DFT (PBEsol) run on GaAl3O6 [R3], -1% uniaxial strain along [11-20] finished: mean strain normal to the load axis = 0.265 %
DFT (PBE) run on IrTiO4 [I-4m2, No. 119], uniaxially strained by +2% along [110] finished: mean strain normal to the load axis = -0.833 %
DFT (PBE) run on CdY4As4S [R3m, No. 160], uniaxially strained by -1% along [0001] finished: mean strain normal to the load axis = 0.416 %
r2SCAN meta-GGA run on ordered Hf0.5Ti0.5B2 [P6/mmm, No. 191], uniaxially strained by +1.2% along [0001] finished: mean strain normal to the load axis = -0.194 %
r2SCAN meta-GGA run on NaLuS2 [R-3m], +4.5% uniaxial strain along [1-100] finished: mean strain normal to the load axis = -0.909 %
DFT (PBEsol) run on ordered Mg0.5Cd0.25Zn0.25O [P4mm, No. 99], uniaxially strained by +1.6% along [110] finished: mean strain normal to the load axis = -0.520 %
DFT (PBE) run on ZrNbC2 [R-3m], +0.75% uniaxial strain along [0001] finished: mean strain normal to the load axis = -0.175 %
DFT (PBE) run on InGaN2 [P3m1], -1.2% uniaxial strain along [1-100] finished: mean strain normal to the load axis = 0.319 %
r2SCAN meta-GGA run on Mo5Si3 [P63/mcm], -2% uniaxial strain along [0001] finished: mean strain normal to the load axis = 0.545 %
DFT (PBEsol) run on ordered HgS0.5Te0.5 [P3m1, No. 156], uniaxially strained by +1% along [0001] finished: mean strain normal to the load axis = -0.327 %
r2SCAN meta-GGA run on InAlSb2 [P3m1], +1.5% uniaxial strain along [11-20] finished: mean strain normal to the load axis = -0.373 %
DFT (PBEsol) run on PdCoFe [P3m1, No. 156], uniaxially strained by -1% along [0001] finished: mean strain normal to the load axis = 0.419 %
DFT (PBEsol) run on Si2VMo2N5 [R3m], +0.75% uniaxial strain along [0001] finished: mean strain normal to the load axis = -0.128 %
DFT (PBE) run on AlB5N6 [P3m1, No. 156], uniaxially strained by -2% along [1-100] finished: mean strain normal to the load axis = 0.262 %
DFT (PBEsol) run on MgZnO2 [P3m1], -2% uniaxial strain along [0001] finished: mean strain normal to the load axis = 0.647 %
DFT (PBE) run on SnMgSeTe [P4/mmm, No. 123], uniaxially strained by +0.75% along [110] finished: mean strain normal to the load axis = -0.117 %